{"compound": "BaTiF5", "space_group": "C2/c", "method": "r2SCAN+U", "mean-field transition temperature T_MF [K]": 6.3, "Curie–Weiss temperature [K]": -6.0}
{"compound": "trigonal CsLiFe2I8", "space_group": "P-3", "method": "r2SCAN+U+rVV10", "mean-field transition temperature T_MF [K]": 30, "Curie–Weiss temperature [K]": -91}
{"compound": "orthorhombic Cs2CoSe2", "space_group": "Ibam", "method": "r2SCAN meta-GGA", "mean-field transition temperature T_MF [K]": 367, "Curie–Weiss temperature [K]": -353, "energy span of the magnon dispersion [meV]": 69, "largest spin-wave velocity [km s⁻¹]": 35, "minimum spin-wave velocity [km s⁻¹]": 2.9}
{"compound": "triclinic BaCuP2O7", "space_group": "P-1", "method": "r2SCAN+U", "mean-field transition temperature T_MF [K]": 31, "Curie–Weiss temperature [K]": -30, "energy span of the magnon dispersion [meV]": 16, "largest spin-wave velocity [km s⁻¹]": 13, "minimum spin-wave velocity [km s⁻¹]": 0.82}
{"compound": "orthorhombic K2MnS2", "space_group": "Ibam", "method": "r2SCAN meta-GGA", "mean-field transition temperature T_MF [K]": 863, "Curie–Weiss temperature [K]": -891}
{"compound": "Bi3MnS6", "space_group": "P21/m", "method": "r2SCAN meta-GGA", "mean-field transition temperature T_MF [K]": 225, "Curie–Weiss temperature [K]": 23, "energy span of the magnon dispersion [meV]": 45, "largest spin-wave velocity [km s⁻¹]": 9.5}
{"compound": "triclinic Mo2Si4O7(PO4)4", "space_group": "P-1", "method": "r2SCAN+U", "mean-field transition temperature T_MF [K]": 7.6, "Curie–Weiss temperature [K]": -6.3}